DFT results

Formula	Space group	System	Functional	Remark	Result
Si3N4	-	recoil event initiated on the nitrogen sublattice, β-Si3N4, 3-fold-axis site, 3-coordinated (Si), 182 atoms at 0 K, PKA driven about 3° off a bond line toward the neighbour on it, 3° from the nearest bond, 87° from [0001], 0.1 Å impact parameter on the Si atom 1.7 Å ahead, single MD trajectory, E_R = 51.4 eV	r2SCAN molecular dynamics	-	time of maximum potential energy 61.9 fs; PKA displacement magnitude Δr at maximum E_pot 2.61 Å; shortest N-N interatomic distance in the supercell during the trajectory 1.34 Å; d_min(N–Si) reached in the cell 0.97 Å; shortest Si-Si interatomic distance in the supercell during the trajectory 1.96 Å
Sb2Te3	-	recoil event initiated on the tellurium sublattice, quintuple-layer tetradymite, 3 bonded Sb, 140 atoms at 0 K with the r2SCAN+rVV10 lattice, PKA direction roughly 3° from [11-20], 42° from pointing at a bonded neighbour, its line passing 0.2 Å from the Te atom 4.3 Å ahead, a single 8.29 eV recoil event	r2SCAN molecular dynamics	-	time of maximum potential energy 218.4 fs; PKA displacement magnitude Δr at maximum E_pot 2.80 Å; shortest Sb-Sb interatomic distance in the supercell during the trajectory 3.65 Å; d_min(Sb–Te) reached in the cell 2.39 Å; shortest Te-Te interatomic distance in the supercell during the trajectory 2.44 Å
Si2N2O	-	recoiling O atom, sinoite structure, axes c < b < a, bonded to 2 Si, 200-atom cell at 0 K, kicked about 3° off [001], 79° from pointing at a bonded neighbour, on a line that passes 0.2 Å from the O atom 4.8 Å ahead, one trajectory after a recoil of 17.2 eV	r2SCAN molecular dynamics	may be off, as a trajectory didn't conserve energy well	time of maximum potential energy 90.0 fs; PKA displacement magnitude Δr at maximum E_pot 4.39 Å; shortest N-N interatomic distance in the supercell during the trajectory 2.50 Å; d_min(N–O) reached in the cell 2.07 Å; d_min(N–Si) reached in the cell 1.61 Å; shortest O-O interatomic distance in the supercell during the trajectory 1.27 Å
BN	F-43m	recoil event initiated on the nitrogen sublattice, 56.3 eV PKA bonded to 4 B, 184-atom supercell, 0 K, recoil along [0.32 -0.48 1], 26° from the direction to a bonded neighbor, impact parameter 0.6 Å relative to the N atom 4.4 Å ahead, single trajectory	r2SCAN molecular dynamics	-	time of maximum potential energy 33.1 fs; PKA displacement magnitude Δr at maximum E_pot 3.37 Å; shortest B-B interatomic distance in the supercell during the trajectory 1.44 Å; d_min(B–N) reached in the cell 0.95 Å; shortest N-N interatomic distance in the supercell during the trajectory 1.15 Å
GaN	P6_3mc	recoil event initiated on the nitrogen sublattice, B4 (wurtzite) structure, knock-on atom with 4 bonds to Ga, 192-atom box at 0 K, knock-on direction [-0.37 1 -0.63 0.32], 20° from aiming at a first neighbour, Ga atom at forward distance 1.8 Å and lateral offset 0.7 Å, one simulation with 29.7 eV initial kinetic energy	r2SCAN molecular dynamics	-	time of maximum potential energy 116.6 fs; PKA displacement magnitude Δr at maximum E_pot 2.96 Å; shortest Ga-Ga interatomic distance in the supercell during the trajectory 2.19 Å; d_min(Ga–N) reached in the cell 1.19 Å; shortest N-N interatomic distance in the supercell during the trajectory 1.11 Å
GaSb	F-43m	recoiling Sb atom, bonded to 4 Ga, 144-atom cell at 0 K, kicked along [1 0.08 0.09], 55° from pointing at a bonded neighbour, on a line that passes 1.6 Å from the Ga atom 4.8 Å ahead, one trajectory after a recoil of 13.1 eV	r2SCAN molecular dynamics	-	time of maximum potential energy 206.1 fs; PKA displacement magnitude Δr at maximum E_pot 3.74 Å; shortest Ga-Ga interatomic distance in the supercell during the trajectory 2.19 Å; d_min(Ga–Sb) reached in the cell 2.28 Å; shortest Sb-Sb interatomic distance in the supercell during the trajectory 2.54 Å
AlSb	F-43m	recoiling Sb atom, bonded to 4 Al, 144-atom cell at 0 K, kicked along [-0.08 -1 -0.75], 33° from pointing at a bonded neighbour, on a line that passes 0.7 Å from the Sb atom 4.3 Å ahead, one trajectory after a recoil of 24.8 eV	r2SCAN molecular dynamics	-	time of maximum potential energy 231.4 fs; PKA displacement magnitude Δr at maximum E_pot 3.31 Å; shortest Al-Al interatomic distance in the supercell during the trajectory 2.09 Å; d_min(Al–Sb) reached in the cell 2.06 Å; shortest Sb-Sb interatomic distance in the supercell during the trajectory 2.09 Å